Computed values

We ran r2SCAN+rVV10 on the reaction iPrOH → OiPr* + H* (by O-H scission, opening one of the surface's Si-O bonds; iPrOH = isopropanol) on amorphous SiO2 with 4.1 OH per nm² (1.45 nm² cell) (remark: one patch of a glass that a learned potential made; the slab has a lower form) and found that its length of the H-O bond created by the reaction, measured in the product is 0.97 Å and its length of the O-Si bond created by the reaction, measured in the product is 1.62 Å. We ran r2SCAN+rVV10 on the reaction Ru(PhEt)(Et-chd·H)* + H2 → RuH(PhEt)(Et-chd·H)* + H* (with that H on an atom that held the fragment) on a-Al2O3 surface terminated by OH (7.2 nm⁻²), with Ru(PhEt)(Et-chd) anchored through Ru to the O of a surface O-H group whose H has moved to the Et-chd ligand (1.11 nm² cell) (remark: a product has no bond to the surface, and might desorb; one patch of a glass that a learned potential made; other bonds change too; the reference surface relaxed to a lower form; the slab has a lower form; the surface rearranged as it relaxed) and found that its length of the H-O bond created by the reaction, measured in the product is 0.98 Å and its length of the Ru-H bond created by the reaction, measured in the product is 1.60 Å. We ran r2SCAN+rVV10 on the reaction MoO2(acac)* + H2 → MoHO(OH)(acac)* on β-Si3N4(0001) with 6.0 OH and 6.0 NH per nm², carrying the product of O-H* + MoO2(acac)2 → O-MoO2(acac)* + Hacac (1.50 nm² cell) (remark: the slab has a lower form) and found that its length of the H-O bond created by the reaction, measured in the product is 0.99 Å and its length of the Mo-H bond created by the reaction, measured in the product is 1.71 Å. We ran r2SCAN+rVV10 on the reaction Ru(EtCp)(dmpd) → C14H19Ru* + H* (by C-H scission; Ru(EtCp)(dmpd) = (2,4-dimethylpentadienyl)(ethylcyclopentadienyl)ruthenium) on native copper oxide modeled as Cu2O(100) with 5.6 bridging OH nm⁻² (1.43 nm² cell) and found that its length of the H-O bond created by the reaction, measured in the product is 0.98 Å and its length of the C-Cu bond created by the reaction, measured in the product is 1.87 Å. When the reaction O-H* + RuO4 → O-RuO3(OH)* on hydroxylated monoclinic ZrO2(-111), with 4.5 bridging OH per nm² (1.33 nm² cell) is calculated with r2SCAN+rVV10 (remark: other bonds change too), the length of the H-O bond created by the reaction, measured in the product is 0.96 Å and the length of the Ru-O bond created by the reaction, measured in the product is 2.18 Å. When the reaction aniline → NHPh* + H* (by N-H scission, with the H going to the surface's O) on Ru(0001), with a quarter layer of O in hcp hollows (2×2) (1.01 nm² cell) is calculated with r2SCAN+rVV10, the length of the H-O bond created by the reaction, measured in the product is 0.96 Å. When the reaction C6H11* + H2 → C6H12 + H* at a full inhibitor layer of 3-hexyne (bound by hexyne + H* → C6H11*; 2.7 per nm²) on amorphous TiO2 with 4.1 OH per nm² (1.46 nm² cell) is calculated with r2SCAN+rVV10 (remark: one patch of a glass that a learned potential made), the length of the H-O bond created by the reaction, measured in the product is 0.97 Å. When the reaction AcOH → OAc* + H* (by O-H scission; AcOH = acetic acid) on a-Ta2O5 slab with 4.7 surface OH per nm² (1.27 nm² cell) is calculated with r2SCAN+rVV10 (remark: one patch of a glass that a learned potential made; the slab has a lower form), the length of the H-O bond created by the reaction, measured in the product is 1.02 Å and the length of the O-Ta bond created by the reaction, measured in the product is 2.01 Å. We ran r2SCAN+rVV10 on the reaction O-H* + butanal → O-(butanal·H)* on a-HfO2 slab with 6.7 surface OH per nm² (1.19 nm² cell) (remark: includes a surface proton's move; one patch of a glass that a learned potential made; other bonds change too) and found that its length of the H-O bond created by the reaction, measured in the product is 0.99 Å and its length of the C-O bond created by the reaction, measured in the product is 1.43 Å. When the reaction O-H* + MoOCl4 → O-MoCl4(OH)* on TiN(111), with a full layer of O in the places of the next N, and H on one O in three (0.93 nm² cell) is calculated with r2SCAN+rVV10, the length of the H-O bond created by the reaction, measured in the product is 0.97 Å and the length of the Mo-O bond created by the reaction, measured in the product is 2.48 Å. We ran r2SCAN+rVV10 on the reaction MoO2Cl* + H2 → (MoO2Cl·H2)* (with its H-H bond parted) on amorphous WO3 with 4.1 OH per nm² (a model of tungsten's native oxide), carrying the product of O-H* + MoO2Cl2 → O-MoO2Cl* + HCl (1.46 nm² cell) (remark: one patch of a glass that a learned potential made; the path was followed in a higher electronic state; the precursor's own reaction is doubtful) and found that its length of the new H-O bond in the product (shorter of two) is 0.96 Å and its length of the new H-O bond in the product (longer of two) is 0.97 Å. When the reaction N-H* + butanal → N-(butanal·H)* on AlN(0001) with 3/4 ML NH2 and 1/4 ML NH3 on the top-layer Al atoms (1.00 nm² cell) is calculated with r2SCAN+rVV10 (remark: the polar slab has an unscreened field), the length of the H-O bond created by the reaction, measured in the product is 1.03 Å and the length of the C-N bond created by the reaction, measured in the product is 1.52 Å. We ran r2SCAN+rVV10 on the reaction O-H* + RuO4 → O* and (RuO4·H)* on disordered RuO2 layer on Ru(0001), with 3.8 OH per nm² (a model of ruthenium's native oxide) (1.57 nm² cell) (remark: one patch of a glass that a learned potential made; other bonds change too) and found that its length of the H-O bond created by the reaction, measured in the product is 1.00 Å. When the reaction MoO2Cl* + H2 → MoHOCl(OH)* on amorphous MoO3 with 4.1 OH per nm² (a model of molybdenum's native oxide), carrying the product of O-H* + MoO2Cl2 → O-MoO2Cl* + HCl (1.46 nm² cell) is calculated with r2SCAN+rVV10 (remark: one patch of a glass that a learned potential made; the precursor's own reaction is doubtful), the length of the H-O bond created by the reaction, measured in the product is 0.97 Å and the length of the Mo-H bond created by the reaction, measured in the product is 1.70 Å. We ran r2SCAN+rVV10 on the reaction NH3 → NH2* + H* (dissociative adsorption) on bare amorphous InGaZnO4 (1.16 nm² cell) (remark: one patch of a glass that a learned potential made) and found that its post-reaction bond distance R(H-O) of the newly formed bond is 0.96 Å and its post-reaction bond distance R(N-Zn) of the newly formed bond is 2.09 Å.